Task: estimate the MS-B86bl result for RbReCl6 [#148].
Answer: density of states within about 0.2 eV of the Fermi energy 0.605 states/eV per atom, spin polarization near the Fermi level 100 % and largest single-site spin moment (m_max) 1.634 μB

Task: estimate the PET-OMat-S (machine-learned potential) result for Mo3Ni [#223].
Answer: bulk modulus 238 GPa

Task: estimate the SevenNet-l3i5 (machine-learned potential) result for K2ScInI4Br2 [#2] (remark: without LO-TO splitting).
Answer: top zone-centre optical mode 199 cm^-1

Task: estimate the LDA result for Zn3BN3 [#123].
Answer: density of states within about 0.2 eV of the Fermi energy 0.070 states/eV per atom